Simulation summary

Formula & Space group & Case & Theory & Result & experiment \\
\hline
Sc2O3 & Pbca & +1.2% biaxial strain in the (100) plane & DD-r²SCANH & computed smallest direct gap 6.673 eV & unstrained Sc2O3 (Ia-3): band gap = 5.7 eV \\
orthorhombic NiLa$_2$S$_4$ & Fmmm & - & HSE06 & largest spin moment on one atom 1.365 μB & - \\